At the ωB97M-V//ωB97X-D3(BJ) level, gaseous TiEt4 (name: tetraethyltitanium) shows a contribution of carbon 2p atomic orbitals to the molecular orbital that loses an electron on vertical ionization of 59 %, a contribution of titanium 3d atomic orbitals to the molecular orbital that loses an electron on vertical ionization of 26 %, a contribution of hydrogen 1s atomic orbitals to the molecular orbital that loses an electron on vertical ionization of 10 % and a r_rms of the orbital vacated on vertical ionisation of 1.6 angstrom.

At the ωB97M-V//ωB97X-D3(BJ) level, gaseous NbHEt4 (name: tetraethylhydridoniobium) shows a contribution of carbon 2p atomic orbitals to the molecular orbital that loses an electron on vertical ionization of 64 %, a contribution of hydrogen 1s atomic orbitals to the molecular orbital that loses an electron on vertical ionization of 16 %, a contribution of niobium 4d atomic orbitals to the molecular orbital that loses an electron on vertical ionization of 13 % and a r_rms of the orbital vacated on vertical ionisation of 2.0 angstrom.